near-surface S diffusion into the Si-terminated C54-TiSi2(111) slab, axes a < b < c, 1.5 S atoms/nm², from its most stable site up to 2.15 Å deep to that 2.15 to 4.3 Å deep; r2SCAN+rVV10 on rescaled rev-vdW-DF2 geometries (remark: not checked against measurements; the clean surface is partly reconstructed; a host atom moved far off its site; metastable, as a structure with a displaced host atom lies lower; the saddle leads to a state with a displaced host atom; not the effective barrier, as the route passes a lower minimum that would trap the atom); ETS − EIS without zero-point energy: 2.29 eV